| Formula | Space group | Functional | Elastic tensor component C44 [GPa] | Hill-averaged Poisson ratio | Longitudinal wave speed cL in a polycrystal [km s⁻¹] | Isotropic aggregate VS [km s⁻¹] | Debye temperature from elastic constants [K] |
|---|---|---|---|---|---|---|---|
| ZrCu2Ni2In | P-4m2, no. 115 | PET-OMat-S (machine-learned potential) | 71.08 | 0.315 | 4.961 | 2.577 | 353.9 |
| Mg2PbF6 | P-31m, no. 162 | PET-MAD-S 1.6 (machine-learned potential) | 49.16 | 0.281 | 5.082 | 2.802 | 385.7 |